DD-RSH-CAM gives an Ar interstitial defect in luzonite Ga₀.₇₅Al₀.₂₅As [P4̄3m, cubic] (atomically ordered alloy) a nearest-neighbor Ar-Al distance (charge state 0) of 2.55 Å.